monoclinic Mn2Zn5 (space group C2/c, No. 15) by DFT (PBEsol) (remark: not the ground state) → magnetic moment per atom 0.79 μ_B/atom
Sr2CoPtO6 (space group I4/m) by MACE-MPA-0 (machine-learned potential) (remark: doubtful: it relaxed to a cell whose proportions differ from the given one's by over 8%) → single-crystal elastic constant C44 9.49 GPa, VRH Poisson's ratio 0.442, vL (polycrystal) 4.306 km/s, aggregate shear-wave velocity VS 1.385 km/s, θD^el 202.0 K